According to DFT-r2SCAN, Al_ad on Al/Li-terminated L1_2-Al$_3$Li(110) (top atoms shifted to the lowest form found in the cut's own cell) (remark: this method missed its lab check on pure metals' adatoms; its lowest form is Al on Li's site plus Li adatom; this form of the face wouldn't be stable in equilibrium) has a migration energy barrier E$_m$ across [001] with respect to the path's lowest metastable configuration of 0.39 eV.